First-principles data

1. Cd4HgS5 (No. 44), (010) surface plane, film 10.3 angstroms in thickness: DFT (PBEsol) electron affinity 4.68 eV
2. Sc6Sn2O, (0001) film, about 10 Å thick (on the ordered crystal's own axes), with Y for the outermost Sc: optB88-vdW density of states within about 0.2 eV of the Fermi level 1.296 states/eV per atom
3. PtSe2Br2 (No. 12), free-standing 2D crystal, 1-layer slab: optB88-vdW ionization potential 6.14 eV
4. MgLa2Cu2 (P4/mbm): HSE06 hybrid DFT density of states within about 0.2 eV of the Fermi level 0.719 states/eV per atom